thermal ALD of Mo on Mo(110) using MoO2I2 and Al(CH3)3, doses: 10 Pa for 2 s then 100 Pa for 10 s, with 5 s purges
functional: a mean-field microkinetic model on optB88-vdW//rev-vdW-DF2 (worse than guessing on published processes)
remark: this model missed its lab check; saturation is unsure, as dense layers rebuild the surface; no growth of Mo, with solid C favoured; that may be false, as this functional puts deposition too far uphill
net growth per cycle of molybdenum at a deposition temperature of 100 °C: 0.00 atoms/nm²
net growth per cycle of molybdenum at a deposition temperature of 200 °C: 0.00 atoms/nm²